With HSE06, we obtain for Ga_Al–N_i in AlN (charge +2, spin 1/2, about C1 symmetry, nucleus: N with 1 N at 1.18 Å and 2 Al at 1.95 to 2.00 Å, part of the defect, 1.18 Å from the atom with the most spin) an isotropic hyperfine parameter A_iso of ¹⁴N of 0.58 MHz, a nitrogen-14 anisotropic hyperfine parameter (A∥ − a)/2 of 16.5 MHz, an e²Qq/h (¹⁴N) of 4.56 MHz, an EFG asymmetry (V_xx − V_yy)/V_zz of 0.29, a N↑ − N↓ in the atom's Voronoi cell of 0.255 electrons and a spin-up minus spin-down s occupation in the atom's PAW sphere of 0.003 electrons.

With DD-PBE0 on HSE06 geometries, we obtain for S_N–V_Ga in GaN (charge +1, spin 3/2, about C3v symmetry, nucleus: N with 4 Ga at 1.94 to 1.96 Å, 2.98 Å from the atom with the most spin, mean of 6 alike) (remark: the ground state is unsure) an isotropic hyperfine parameter A_iso of ¹⁴N of 1.26 MHz, a nitrogen-14 anisotropic hyperfine parameter (A∥ − a)/2 of 0.74 MHz, an e²Qq/h (¹⁴N) of -0.07 MHz and a N↑ − N↓ in the atom's Voronoi cell of 0.038 electrons.

Calculations on O_N–V_B in cubic BN (charge -1, spin 1/2, about Cs symmetry, nucleus: N with 4 B at 1.56 to 1.59 Å, 2.44 Å from the atom with the most spin) with HSE06 yield an isotropic hyperfine parameter A_iso of ¹⁴N of 7.23 MHz, a nitrogen-14 anisotropic hyperfine parameter (A∥ − a)/2 of 2.36 MHz, an e²Qq/h (¹⁴N) of 0.09 MHz, a N↑ − N↓ in the atom's Voronoi cell of 0.037 electrons, a spin-up minus spin-down s occupation in the atom's PAW sphere of 0.003 electrons and a p contribution to the site's PAW-sphere spin magnetisation of 0.028 electrons.